Calculated properties

When one Pt atom on free-standing pristine monolayer 1H-NbS2 is calculated with RPBE on rev-vdW-DF2 geometries (remark: the same calculation in r2SCAN+rVV10 missed its lab check), the Eb at the lowest-energy site, relative to the free atom (positive = bound) is 3.23 eV and the transition-state energy for penetration relative to the free atom is -1.06 eV.
When iodine transfer to the surface (SiI₄* → SiI₃* + I*) on tetragonal MoSi₂(112) with Si termination and an initial Si adatom density of 7.3 nm⁻² (1.24 nm² cell) is calculated with harmonic transition-state theory on optB88-vdW//rev-vdW-DF2 (remark: the same calculation in rev-vdW-DF2 missed its lab check on clean surfaces' barriers; the search may have missed a lower arrangement of the layer), the log10 kf(200 °C) in s⁻¹ is 9.3, the log10 kf(300 °C) in s⁻¹ is 10.0, the log10 kf(400 °C) in s⁻¹ is 10.4 and the log10 of the reactive sticking coefficient at 300 °C is 0.0.
We ran transition-state theory on r²SCAN+rVV10 on the reaction N-H* + TiCl4 → N-TiCl3* + HCl at a full inhibitor layer of acetylacetone (enol) (bound by Hacac + NH2* → C5H7O2* + NH3; 3.4 per nm²), less one molecule per cell, on amorphous Si3N4 with 4.3 NH2 and 4.3 NH per nm² (1.16 nm² cell, gas at 10 Pa) (remark: not checked against measurements; its edge-sharing tetrahedra may be unusually reactive; one patch of a glass that a learned potential made; the slab has a lower form; with estimated vibrations) and found that its log10 of net reaction events per site per second at 150 °C, disregarding competing reactions is -11.9, its log10 of net reaction events per site per second at 250 °C, disregarding competing reactions is -9.8 and its log10 of net reaction events per site per second at 350 °C, disregarding competing reactions is -8.4.
When one Ru atom on free-standing monolayer 1H-MoSe2 with O in place of one Se of the upper face is calculated with HSE06+rVV10 on r²SCAN+rVV10 geometries (remark: not checked against measurements; assumes that the spin changes freely), the energy barrier for passing through the monolayer from its lowest-energy site is 1.64 eV.